Within GW (G0W0@r2SCAN), HgCrF6 (R-3) is found to have a theoretical electronic gap between occupied and empty levels of 2.800 eV.

Al-site Sn in CuAlSSe (Cc) (1 of 10 replaced) was studied in PBEsol0, where its theoretical electronic gap between occupied and empty levels equals 1.217 eV, its net spin magnetization integrated over the cell equals 0.999 μ_B and its largest local magnetic moment (spin contribution) equals 0.188 μ_B.

Ge substituting for As in In4AlP3As2 (Cm) (1 in 6) was studied in rVV10, where its theoretical electronic gap between occupied and empty levels equals 0.000 eV.

A neutral As monovacancy (site 1 of 3) in InAl5N3As3 (Cm) (36-atom host supercell) was studied in PBEsol, where its theoretical electronic gap between occupied and empty levels equals 0.000 eV.

Rh-site Ni in LaRhC2 (P4_1) (1 of 8 replaced) was studied in HSE06, where its theoretical electronic gap between occupied and empty levels equals 0.000 eV.

Within HSE06, Ti-site Cd (3-fold site) in 413 MAX phase Ti4AlN3 (x_Cd = 12.5%) is found to have a theoretical electronic gap between occupied and empty levels of 0.059 eV.

Neutral Mn on the At site in MnAt2 (C2/m) (36-atom host supercell) was studied in HSE06, where its theoretical electronic gap between occupied and empty levels equals 0.299 eV, its net spin magnetization integrated over the cell equals 4 μ_B and its largest local magnetic moment (spin contribution) equals 4.710 μ_B.

Within HSE06+D3(BJ), Bi2SbSe3 (P-3m1) is found to have a theoretical electronic gap between occupied and empty levels of 0.027 eV.

Zn substituting for Al (site 1 of 3) in Ga2Al3N5 (R3m) (1 in 21) was studied in CAM-B3LYP, where its theoretical electronic gap between occupied and empty levels equals 0.000 eV.

Within PBE0, S-site Zn (site 2 of 3) in HfS3 (hafnium trisulfide) (P2_1/m) (1 of 24 replaced) is found to have a theoretical electronic gap between occupied and empty levels of 1.646 eV.

Neutral Sb on the S site (next to 1 Cu and 1 S) in Rb2Ba3Cu2Sb2S10 (C2/m) (38-atom host supercell) was studied in HSEsol, where its theoretical electronic gap between occupied and empty levels equals 0.759 eV, its net spin magnetization integrated over the cell equals 1 μ_B and its largest local magnetic moment (spin contribution) equals 0.231 μ_B.

Pd substituting for Ge in stannite Cu2CdGeSe4 (I-42m) (1 in 5) was studied in r2SCAN+D3(BJ)-ATM, where its theoretical electronic gap between occupied and empty levels equals 0.000 eV.